HSE06 hybrid DFT gives the Na$_{Si}$ defect in zinc-blende Ge$_{0.5}$Si$_{0.5}$ (F-43m, No. 216) a nearest-neighbour distance d$_{NN}$ of Na (neighbour: Ge), charge +1 of 2.66 Å, a magnitude of the Na displacement from its lattice site for defect charge +1 of 1.00 Å, a nearest-neighbour distance d$_{NN}$ of Na (neighbour: Ge), charge 0 of 2.64 Å, a magnitude of the Na displacement from its lattice site for defect charge 0 of 1.06 Å, a nearest-neighbour distance d$_{NN}$ of Na (neighbour: Ge), charge -2 of 2.66 Å and a magnitude of the Na displacement from its lattice site for defect charge -2 of 1.10 Å.